Calculated properties

At the r2SCAN level, the (100) face of distrontium cerate [Pbam] (thickness t = 6.1 Å) shows an ionization energy of 4.87 eV.

At the rVV10 level, Te substituting for Se (site 3 of 4) in Nb2WReSe8 [Pmm2] (1 in 16) shows a substitution energy of 0.53 eV.

According to TM, Hf-site Cr in cubic hafnium(IV) nitride (1 out of 12) (remark: doubtful: it includes the strain energy of another functional's geometry) has a substitution energy of 4.58 eV.

At the EAM (force field) level, the (110) face of NiAu3 [P4/mmm] (thickness t = 8.2 Å) shows a γ_surf of 1.15 J/m^2.

At the HSE06 level, the (10-10) face of BaIrRh2In4 [R-3m] (thickness t = 3.9 Å) shows a theoretical energy band gap of 0.00 eV.

According to MACE-MPA-0 (machine-learned potential), Pd-site Ni (next to 2 Ga, 2 In and 7 Pd) in Pd8InGa2 [Immm] (1 out of 24) has a substitution energy of 0.68 eV.

At the MS-B86bl level, an atomically thin sheet of W2S2SeTe [Cm] (1 ML) (remark: doubtful) shows an ionization energy of 5.34 eV.

According to WC, the (100) face of RbK2OsO4 [I-4m2] (thickness t = 12.7 Å) has a theoretical energy band gap of 0.00 eV.

At the rev-vdW-DF2 level, W2SnS4Se2 [P1] shows an a-axis lattice constant of 3.339 angstrom, a unit-cell parameter b of 6.470 angstrom, a c-axis length of 9.207 angstrom, a ρ of 6.910 g/cm³, a mean NN distance of 2.471 angstrom and an avg. distance from S to its 3 NNs of 2.517 angstrom.

At the LDA level, the (110) surface of Sc5ZrRh4 [P4/mmm] (9.0 Å film) shows an electron work function of 3.53 eV.

At the r2SCAN level, a neutral Fe-on-Co antisite (next to 12 Co) in FeCo7 [Fm-3m] (32-atom cell) shows a DOS near E_F (about ±0.4 eV) of 0.677 states/eV per atom, a near-E_F spin polarization of -64.07 %, a net spin magnetisation per cell of 62.49 μB and a highest spin moment of any atom of 2.927 μB.

According to r2SCAN, Ag3Cu3P2S8 [P1] has an a-axis lattice constant of 6.263 angstrom, a unit-cell parameter b of 6.367 angstrom and a c-axis length of 7.701 angstrom.

According to HSE06, the (100) face of Sc2Au2Zn3 [C2/m] (thickness t = 8.8 Å) has a DOS near E_F (about ±0.2 eV) of 0.482 states/eV per atom.

According to r2SCAN, the (100) face of Li4OBr2 [I4/mmm] (thickness t = 5.8 Å) has an ionization energy of 5.86 eV.

At the r2SCAN level, a neutral Zn-site vacancy (4-fold site) in Sr2Pd4Zn3Al [P-4m2] (30-atom supercell) shows an average displacement of first-nearest-neighbor atoms away from the defect site of -0.116 angstrom and a greatest distance moved by any host atom of 0.119 angstrom.

According to HSE06+D3(BJ), a sheet of Ti2VSn2S10 [C2/m] (1 layer) has a theoretical energy band gap of 0.86 eV.